DFT results

| crystal | space group | method | M_tot (noncollinear) [μB per formula unit] |
|---|---|---|---|
| Mn3Si (manganese silicide) | Pm-3m, cubic | r2SCAN, by a search for non-collinear orders | 3.77 |
| MnFe2O4 (manganese iron oxide) | I-42d, tetragonal | r2SCAN+U, by a search for non-collinear orders | 1.93 |
| Mn6P2Se3 | R3m, rhombohedral | r2SCAN+rVV10, by a search for non-collinear orders | 0.00 |
| Fe2O3 | C2/c | r2SCAN+U+rVV10, by a search for non-collinear orders | 0.00 |